Computed values

r²SCAN gives lanthanum lutetium iridium sulfide (LaLu<sub>5</sub>IrS<sub>2</sub>) (space group Amm2, #38) a crystal density of 10.11 g/cm3, a mean NN distance of 2.787 angstrom, an a of 3.946 angstrom, a lattice parameter b of 14.66 angstrom, a unit-cell edge length c of 7.215 angstrom and an average distance from the S site to its 9 nearest neighbors of 3.089 angstrom.

PBEsol predicts that indium manganese gallium hydride (InMnGaH<sub>6</sub>) (space group P312, #149) (remark: doubtful) has a crystal density of 4.710 g/cm3, a unit-cell edge length c of 5.355 angstrom and an average distance from the H site to its 2 nearest neighbors of 1.757 angstrom.

r²SCAN predicts that CsNaMgPb intermetallic (space group Ama2, #40) has a crystal density of 3.842 g/cm3, a mean NN distance of 3.239 angstrom, an a of 6.716 angstrom, a lattice parameter b of 9.075 angstrom, a unit-cell edge length c of 10.99 angstrom and an average distance from the Na site to its 15 nearest neighbors of 4.185 angstrom.

r²SCAN predicts that V<sub>5</sub>Pb intermetallic (space group Cmmm, #65) has a crystal density of 8.613 g/cm3, a mean NN distance of 2.548 angstrom, an a of 4.405 angstrom, a lattice parameter b of 12.52 angstrom, a unit-cell edge length c of 3.231 angstrom and an average distance from the Pb site to its 14 nearest neighbors of 2.909 angstrom.

PBEsol gives MnFe<sub>8</sub>Co<sub>3</sub>Pd<sub>4</sub> intermetallic (space group P4mm, #99) a crystal density of 9.517 g/cm3, a mean NN distance of 2.487 angstrom, an a of 2.686 angstrom, a unit-cell edge length c of 26.70 angstrom and an average distance from the Pd site to its 12 nearest neighbors of 2.661 angstrom.

PBEsol gives Nb<sub>3</sub>Cr<sub>5</sub> intermetallic (space group Im-3m, #229) a crystal density of 8.236 g/cm3, a mean NN distance of 2.603 angstrom, an a of 6.011 angstrom and an average distance from the Nb site to its 8 nearest neighbors of 2.603 angstrom.

r²SCAN predicts that scandium indium phosphide (Sc<sub>2</sub>InP) (space group R-3m, #166) has a crystal density of 4.449 g/cm3, a mean NN distance of 2.721 angstrom, an a of 3.656 angstrom, a unit-cell edge length c of 22.80 angstrom and an average distance from the P site to its 6 nearest neighbors of 2.587 angstrom.

HSE06 predicts that barium bismuth indium oxide (BaBi<sub>2</sub>In<sub>2</sub>O<sub>7</sub>) (space group R32, #155) has a crystal density of 5.830 g/cm3, a mean NN distance of 2.102 angstrom, an a of 5.857 angstrom, a unit-cell edge length c of 25.80 angstrom and an average distance from the In site to its 4 nearest neighbors of 2.043 angstrom.

r²SCAN+rVV10 gives In2Ge2O5 (space group P-3m1) a crystal density of 6.316 g/cm3, a mean NN distance of 2.237 angstrom, an a of 3.337 angstrom, a unit-cell edge length c of 12.40 angstrom and an average distance from the In site to its 3 nearest neighbors of 2.073 angstrom.

r²SCAN gives Pb3Hg5S8 (space group P3m1) a crystal density of 6.664 g/cm3, a mean NN distance of 2.621 angstrom, an a of 4.225 angstrom, a unit-cell edge length c of 30.31 angstrom and an average distance from the Hg site to its 4 nearest neighbors of 2.578 angstrom.

r²SCAN+D3(BJ) gives C₁₀H₈BrAs₃O₂ (space group P2₁/m) a crystal density of 2.485 g/cm3, a mean NN distance of 1.302 angstrom, an a of 7.691 angstrom, a unit-cell edge length c of 12.05 angstrom, an angle β between the conventional lattice vectors a and c of 100.4 deg and an avg. 1NN shell distance (As site) of 1.805 angstrom.

r²SCAN gives strontium titanium cobalt oxide (Sr<sub>4</sub>TiCoO<sub>8</sub>) (space group Cmmm, #65) (at 4 GPa) a crystal density of 5.459 g/cm3, a mean NN distance of 2.064 angstrom and a relative volume change of -2.702 %.

PBEsol gives gold aluminum gallium telluride (Au<sub>4</sub>AlGa<sub>3</sub>Te<sub>8</sub>) (space group P1, #1) a crystal density of 7.191 g/cm3, a mean NN distance of 2.611 angstrom, an a of 7.442 angstrom, a lattice parameter b of 8.074 angstrom, a unit-cell edge length c of 8.610 angstrom and an average distance from the Au site to its 5 nearest neighbors of 3.081 angstrom.

PBEsol predicts that Ni<sub>3</sub>Mn<sub>3</sub>Ga<sub>2</sub> intermetallic (space group Pmmm, #47) (remark: not the ground state) has a crystal density of 8.462 g/cm3, a mean NN distance of 2.506 angstrom, an a of 3.737 angstrom, a lattice parameter b of 3.752 angstrom, a unit-cell edge length c of 6.721 angstrom and an average distance from the Mn site to its 12 nearest neighbors of 2.562 angstrom.

r²SCAN gives ZrSi (zirconium monosilicide) (space group Cmmm, #65) a crystal density of 5.418 g/cm3, a mean NN distance of 2.729 angstrom, an a of 3.920 angstrom, a lattice parameter b of 4.913 angstrom, a unit-cell edge length c of 3.797 angstrom and an average distance from the Zr site to its 12 nearest neighbors of 2.992 angstrom. Measurements on ZrSi (phase not stated) find a density of 5.5 g/cm³.

r²SCAN predicts that thallium silver platinum fluoride (TlAgPtF<sub>6</sub>) (space group P312, #149) has a crystal density of 6.230 g/cm3, a mean NN distance of 2.099 angstrom, an a of 6.049 angstrom and an average distance from the Tl site to its 6 nearest neighbors of 2.731 angstrom.